Ge, Sn_Ge–F_i pair, at the measured lattice, charge -1, atom: Sn with 1 F at 2.33 Å and 4 Ge at 2.58 to 2.62 Å, part of the defect | r2SCAN meta-GGA | Bader charge of Sn (ground state): 0.59 e
one Sn atom on free-standing monolayer 1H-MoS2 with one S vacancy in the upper face, where it lands from above | r2SCAN+rVV10 | Bader charge of Sn: 0.52 e | Hirshfeld moment of Sn: 0.24 μB | net spin moment: 2 μB | shortest Sn-Mo distance: 2.99 Å